Formula	Space group	System	Functional	Remark	Result
Ru₅Rh₇	P2/m	point defect Heᵢ⁰, simulation box of 24 atoms	DFT (r2SCAN)	-	largest host-atom relaxation distance 0.183 Å
Pt₃Ni₅	Cmmm	point defect Au_Pt (next to 8 Ni and 4 Pt), substituted fraction x = 1/12	PBEsol+DMFT	-	largest long-lived d-shell local moment in the paramagnetic state 0.360 μB; largest instantaneous d-shell magnetic moment 1.062 μB
TaRhCu₄	F4̄3m	point defect Pt_Rh, substituted fraction x = 1/4	DFT (r2SCAN)	-	substitutional energy -0.35 eV
SrAu₂Al₂	I4/mmm	-	DFT (r2SCAN)	-	a 4.348 Å; unit-cell parameter c 11.37 Å; mass per unit volume 8.273 g/cm^3; ⟨d_NN⟩ 2.747 Å; shortest nearest-neighbor distance 2.584 Å
La₂Cu₂O₅	Pbam	point defect Pb_Cu, substituted fraction x = 1/8	r2SCAN+SOC	-	density of states N(E) averaged over approximately E_F ± 0.4 eV 0.216 states/eV per atom
MgLa₂Al₇	P4̄m2	point defect Ga_Al (site 1 of 5), substituted fraction x = 1/28	SOGGA	-	density of states N(E) averaged over approximately E_F ± 0.4 eV 0.452 states/eV per atom
Ta₃B₂As	P6₃/mmc	point defect V_As⁰, simulation box of 36 atoms	DFT (r2SCAN)	-	density of states N(E) averaged over approximately E_F ± 0.4 eV 0.265 states/eV per atom
MgCu₂SnSe₄	P4̄2m	point defect I_Se, substituted fraction x = 1/16	DFT (PBEsol)	-	substitutional energy 0.39 eV
indium orthophosphate (InPO₄)	I4̄	point defect V_P⁰, simulation box of 30 atoms	hybrid DFT (HSE06)	-	theoretical highest occupied to lowest unoccupied eigenvalue gap 2.165 eV; total spin moment per cell 1 μB; maximum local spin moment 0.423 μB
SiGe	P4̄m2	point defect Bi_Ge (next to 4 Si), substituted fraction x = 1/32	DFT (PBEsol)	doubtful	substitutional energy 1.37 eV
HfZrSn₂S₈	C2/m	point defect As_S (next to 1 Hf, 1 Sn and 1 Zr), substituted fraction x = 1/32	DFT (PBEsol)	-	total spin moment per cell 1.018 μB; maximum local spin moment 0.369 μB
wolframite-type ferrous molybdate	-	(001) slab, 4.9 Å thick film	hybrid DFT (HSE06)	doubtful: it includes the strain energy of another functional's geometry	specific surface energy 0.31 J m-2
Ba2SrAl2SnO9	P-3m1	-	LAK	doubtful: it includes the strain energy of another functional's geometry	mixing enthalpy with respect to P3̄m1 Sr₃Al₂SnO₉ and P3̄m1 Ba₃Al₂SnO₉ 3.264 meV/atom
Ni5AgIn9	P31m	-	hybrid DFT (HSE06)	-	density of states N(E) averaged over approximately E_F ± 0.4 eV 0.241 states/eV per atom
CaPd₃Si₂	Imm2	point defect Y_Ca (site 2 of 2), substituted fraction x = 1/6	DFT (r2SCAN)	-	density of states N(E) averaged over approximately E_F ± 0.4 eV 0.369 states/eV per atom
ZrSn₂S₆	P3̄1m	-	rVV10	without LO-TO splitting	highest optical phonon frequency at Γ 309 1/cm